DFT results

* Hg5O3Br (space group P-1): r2SCAN+rVV10 incompressibility 31 GPa
* SrRuSbO₆ (space group P312, no. 149): r2SCAN meta-GGA formation energy -1.85 eV per atom